First-principles data

| crystal | symmetry | system | functional | remark | surface energy [J/m^2] |
|---|---|---|---|---|---|
| VNbHf2N4(010) slab | #8 | d_slab = 4.7 Å | r2SCAN meta-GGA | - | 2.77 |
| CoNiCu4 | Cm | (010) surface, 6.1 Å film | HSE06 hybrid DFT | doubtful: it includes the strain energy of another functional's geometry | 1.54 |
| InZn2Ba4(10-11) slab | #166 | d_slab = 14.6 Å | r2SCAN meta-GGA | - | 0.45 |
| PdKH(100) slab | #63 | d_slab = 13.6 Å | DFT (PBEsol) | - | 0.34 |
| BiGaO4(010) slab | #65 | d_slab = 10.1 Å | DFT (PBEsol) | - | 0.62 |
| ordered In0.5Ga0.5Bi(110) slab | #12 | d_slab = 8.5 Å | r2SCAN meta-GGA | doubtful: it includes the strain energy of another functional's geometry | 0.39 |
| Cd2Sr(110) slab | #74 | d_slab = 8.5 Å | MACE-MPA-0 (machine-learned potential) | - | 0.59 |
| BiAgF4(101) slab | #123 | d_slab = 9.8 Å | r2SCAN meta-GGA | - | 0.35 |